Q: What does r2SCAN give for CrFe2Pt (space group P4/mmm)?
A: The calculated band gap is 0.00 eV.

Task: estimate the r2SCAN result for CuFeZn6 (space group P4/mmm).
Answer: states at the Fermi level 0.31 per eV per atom

Task: estimate the r2SCAN+rVV10 result for Ca2LiScTe4 (space group P2/m).
Answer: electron effective mass 0.49 m_e

Task: estimate the r2SCAN+U shifted to the HSE06 gap result for F4FeGe (space group Pmn2_1).
Answer: refractive index at long wavelengths 1.65, electronic permittivity 2.72, refractive index at 589 nm 1.68, birefringence at long wavelengths 0.022, birefringence at 589 nm 0.019 and Abbe number 32

Q: What does r2SCAN+U+rVV10 give for Co2MgMn4O12 (space group C2)?
A: The energy above hull is 87 meV/atom and the density is 4.71 g/cm³.

Q: What does r2SCAN give for Co2FeSc8 (space group C2/m)?
A: The field gradient Vzz (Fe) is 1.89 ×10²¹ V/m², the field gradient's asymmetry (Fe) is 0.37, the field gradient Vzz (Co) is -4.73 ×10²¹ V/m², the field gradient's asymmetry (Co) is 0.99, the quadrupole coupling size (Co) is 48.0 MHz and the highest NQR line (Co) is 9.21 MHz.

Task: estimate the r2SCAN result for Cu2C5NH4SCl (space group Pc).
Answer: energy above hull 238 meV/atom, cohesive energy 4.68 eV/atom and density 2.61 g/cm³

Task: estimate the r2SCAN result for FeMn (space group P4/nmm).
Answer: wavelength (dip in reflectance) 600 nm and reflectance (dip in reflectance) 55 %

Task: estimate the r2SCAN result for MoRh2Zn (space group P4/mmm).
Answer: mean Bader basin volume (Mo) 13.1 Å³, mean Bader basin volume (Rh) 15.9 Å³ and mean Bader basin volume (Zn) 10.9 Å³

Task: estimate the r2SCAN result for HInO5PRb (space group P4_32_12).
Answer: nearest neighbours (H–O) 0.97 Å, nearest neighbours (P–O) 1.54 Å, nearest neighbours (In–O) 2.13 Å and nearest neighbours (Rb–O) 2.77 Å

Q: What does r2SCAN+rVV10 give for LaPdSb (space group P6_3/mmc) (remark: metallic, and in good metals electrons carry most of the heat)?
A: The bulk over shear modulus is 2.48, the longitudinal sound speed is 4.11 km/s, the transverse sound speed is 2.11 km/s, the mean sound speed is 2.36 km/s, the Debye temperature is 240 K and the minimum lattice thermal conductivity is 0.54 W/(m K).

Q: What does r2SCAN give for C2PtU2 (space group I4/mmm)?
A: The sizes of spin moments (with spin-orbit coupling, U) is 1.12 μB and the net spin moment (with spin-orbit coupling) is 2.79 μB per formula unit.

Q: What does r2SCAN+rVV10 give for C3H2AgN3O3 (space group P2_1/c)?
A: The energy above hull is 456 meV/atom, the cohesive energy is 4.69 eV/atom and the density is 3.14 g/cm³.

Q: What does r2SCAN+rVV10 give for C8H10KNO6S (space group P-1)?
A: The formation energy is -0.64 eV/atom.

Q: What does r2SCAN give for Mn6V5W (space group Cmmm)?
A: The field gradient Vzz (W) is -1.16 ×10²¹ V/m² and the field gradient's asymmetry (W) is 0.54.

Q: What does r2SCAN give for CNi6Sc2 (space group P4/mmm)?
A: The resistivity times mean free path along worst axis is 28.0 ×10⁻¹⁶ Ω m².

Task: estimate the r2SCAN result for BaBr2·2H2O (space group C2/c).
Answer: bulk over shear modulus 2.10, longitudinal sound speed 3.46 km/s, transverse sound speed 1.87 km/s, mean sound speed 2.08 km/s, Debye temperature 246 K and minimum lattice thermal conductivity 0.63 W/(m K)

Task: estimate the r2SCAN+U result for K3Cu2ZnF9 (space group C2).
Answer: formation energy -2.55 eV/atom

Q: What does r2SCAN give for Ru5Ir (space group P-62m)?
A: The mean interband ε2 from 800 to 2500 nm is 39.

Q: What does r2SCAN+U give for LiMo3O4(PO4)3 (space group P-1)?
A: The bulk over shear modulus is 1.76, the longitudinal sound speed is 5.29 km/s, the transverse sound speed is 3.01 km/s, the mean sound speed is 3.34 km/s, the Debye temperature is 425 K and the minimum lattice thermal conductivity is 1.1 W/(m K).

Q: What does r2SCAN give for HoPd2Ge (space group Pnma)?
A: The states at the Fermi level per eV per atom of its element (Ho 5d) is 0.38, the states at the Fermi level per eV per atom of its element (Pd 4d) is 0.15, the states at the Fermi level per eV per atom of its element (Ge 4s) is 0.016 and the states at the Fermi level per eV per atom of its element (Ge 4p) is 0.33.

Q: What does r2SCAN give for Ti3Si (space group Pmmn)?
A: The volume is 15.4 Å³/atom.

Task: estimate the r2SCAN result for Ge3W5 (space group I4/mcm).
Answer: interband ε2 (3 eV) 20 and interband ε2 (5 eV) 12

Q: What does r2SCAN+rVV10 give for As4IKO6 (space group P6/mmm)?
A: The distance to the next valence band is 1.14 eV.

Task: estimate the HSE06 result for AgCuPO4 (space group I-4).
Answer: calculated band gap 2.69 eV

Q: What does HSE06 give for LiMgCdF6 (space group P42nm)?
A: The calculated band gap is 0.00 eV.

Task: estimate the r2SCAN result for BiO6PtSr (space group P312).
Answer: formation energy -1.32 eV/atom

Q: What does r2SCAN+rVV10 give for ScSe4Tl5 (space group C2/m)?
A: The volume is 29.2 Å³/atom.

Q: What does r2SCAN give for Mg3Au4In7 (space group C2/m)?
A: The interband ε2 (3 eV) is 7.2 and the interband ε2 (5 eV) is 2.3.

Task: estimate the r2SCAN result for Cu2MgPt3 (space group Cmmm).
Answer: mean Bader basin volume (Mg) 5.0 Å³, mean Bader basin volume (Pt) 19.5 Å³ and mean Bader basin volume (Cu) 10.6 Å³

Task: estimate the r2SCAN+U+rVV10 shifted to the HSE06 gap result for Cl6Rb2W (space group C2/m).
Answer: refractive index at long wavelengths 1.91, electronic permittivity 3.65, refractive index at 589 nm 1.99, onset of direct absorption at 1 per μm 1.56 eV, calculated onset above band gap 0.22 eV and onset of direct absorption at 10 per μm 2.95 eV

Task: estimate the r2SCAN result for HfRuP (space group Pnma).
Answer: field gradient Vzz (Hf) -10.5 ×10²¹ V/m², field gradient's asymmetry (Hf) 0.22, quadrupole coupling size (Hf) 859 MHz, highest NQR line (Hf) 183 MHz, field gradient Vzz (Ru) 4.34 ×10²¹ V/m² and field gradient's asymmetry (Ru) 0.09